With ωB97M-V//r2SCAN+rVV10, we obtain for the reaction O-H* + Hf(NMe2)4 → O-Hf(NMe2)3* + HNMe2 (Hf(NMe2)4 = tetrakis(dimethylamido)hafnium) at a full inhibitor layer of trimethoxy(phenyl)silane (bound by SiPh(OMe)3 + H* → SiC8H11O2* + CH4O; 2.1 per nm²), less one molecule per cell, on amorphous SiO2 with 4.1×10¹⁴ OH/cm² (surface cell area 1.45 nm²) (remark: not checked against measurements; one patch of a glass that a learned potential made; the reference layer relaxed to a lower form; the slab has a lower form) a reaction energy from the separated reactants to the adsorbed products of -2.53 eV and a ΔE_rxn (separated reactants → separated products) of -1.70 eV.

Calculations on the decomposition step of surface-bound cyclic C(CH2CH3)CH2CH2CH2CH2CH2 to cyclic C(CH2CH3)CH2CH2CH2CH2CH plus adsorbed H on Ru(10-15) with rev-vdW-DF2 (remark: not checked against measurements) yield a reaction energy with each species adsorbed separately of -0.71 eV.

With rev-vdW-DF2//r2SCAN+rVV10, we obtain for the reaction Si(OH)(OtBu)3 → Si(OtBu)3* + OH* (Si(OH)(OtBu)3 = tris(tert-butoxy)(hydroxy)silane) on clean molybdenum (110) surface (surface cell area 1.12 nm²) (remark: not checked against measurements) an annealed-surface reaction energy, separated reactants to adsorbed products of -2.38 eV.

Calculations on the reaction SiF3CH3* → CH3* + SiF3* on Si-terminated NbSi2(10-12) with r2SCAN+rVV10//rev-vdW-DF2 (remark: not checked against measurements) yield a reaction energy with each species adsorbed separately of -0.39 eV.

Calculations on the reaction OctSH → C8H17S* + H* (by S-H scission; OctSH = 1-octanethiol) on clean copper (111) surface (surface cell area 1.48 nm²) with RPBE//r2SCAN+rVV10 (remark: not checked against measurements) yield an annealed-surface reaction energy, separated reactants to adsorbed products of 0.14 eV.

With r2SCAN+rVV10//rev-vdW-DF2, we obtain for splitting of chemisorbed SiHI2 into adsorbed SiHI and an iodine adatom on Si-terminated Mo3Si(110) (remark: not checked against measurements) a reaction energy with each species adsorbed separately of -0.07 eV.

Calculations on the reaction Si2H6* + F* → SiH3SiH2* + HF* on W(110) with r2SCAN+rVV10//rev-vdW-DF2 (remark: not checked against measurements; an adsorbate has partly split) yield a reaction energy with each species adsorbed separately of 1.45 eV.

With rev-vdW-DF2, we obtain for the reaction Al(CH3)2Cl* → Al(CH3)Cl* + CH3* on Rh(111) (remark: this method puts whole depositions too far uphill) a reaction energy with each species adsorbed separately of -0.32 eV.

With optB88-vdW//rev-vdW-DF2, we obtain for the dissociation of adsorbed CH3CHCH3 into adsorbed CH3CCH3 and H on Si/Ti-terminated C54 TiSi2(131) (a < b < c setting) (remark: not checked against measurements) a reaction energy with each species adsorbed separately of 0.28 eV.